First-principles data

[RPBE on r2SCAN geometries] orthorhombic RhSi (rhodium silicide) (space group Pnma), Sc impurity, chemical-potential range limited by precipitation of the pure elements or by vacancies forming spontaneously, without other compounds as competing phases (remark: the same calculation in r2SCAN missed its lab check; this route is in doubt): activation energy for Rh-vacancy-mediated diffusion at equilibrium under Rh-rich conditions, referenced to the most stable site = 6.97 eV, activation energy for Rh-vacancy-mediated diffusion at equilibrium under Si-rich conditions, referenced to the most stable site = 3.51 eV